Calculated properties

According to HSE06, the (110) surface of V5Cr4 (I4/mmm) (12.3 Å film) has a calculated bandgap energy of 0.00 eV. According to mBEEF, the neutral B vacancy in rhombohedral AuPd₆Ba₂B (R3̄m, #166) (supercell size: 40 atoms, reference: pure elements) (remark: doubtful: it includes the strain energy of another functional's geometry) has a formation enthalpy of 1.95 eV. According to r²SCAN, rhombohedral Au₅MnY₃ (R3̄, #148) has an electronic DOS in a window of about ±0.4 eV centered on the Fermi energy of 0.552 states/eV per atom, a spin polarization near EF of -3.61 % and a largest on-site spin moment of 4.311 μ_B. At the HSE06 level, Sn at the Bi position in monoclinic BiScK₂Te₄ (P2/m, #10) (1 out of 4) (remark: doubtful) shows a net magnetic moment of the simulation cell (spin only) of 1 μ_B.